Simulation summary

crystal; space group; case; method; remark; result
rhombohedral BaLa2Ir; R-3m; -1% biaxial strain in the (0001) plane; TM; -; volume per atom 38.8 Å^3/atom
trigonal ScAlSi2; P-3m1; on the lattice of YAlSi2; HSE06; doubtful: the k-mesh, or the interpolation on it, may be too coarse; average DOS within approximately ±0.2 eV of the Fermi level 0.202 states/eV per atom
tetragonal CuAgCrO4; I-4; -; HSE06; -; theoretical min. direct gap 1.576 eV
monoclinic LaZnSi2; P21/m; -; BEEF-vdW; -; volume per atom 20.2 Å^3/atom